Computed values

DFT-LDA predicts that HfS6SnTi (space group R-3) (R-3 atomic arrangement with 100% mixed pairs) (remark: doubtful: it includes the strain energy of another functional's geometry) has a relative energy E_rel (reference: R3 ordering) of 0.094 meV/atom.
HSE06 hybrid DFT gives Ni3PtS6 (space group R-3) (R-3 atomic arrangement with 12% mixed pairs) (remark: doubtful: it includes the strain energy of another functional's geometry) a relative energy E_rel (reference: R3 ordering) of 10.47 meV/atom.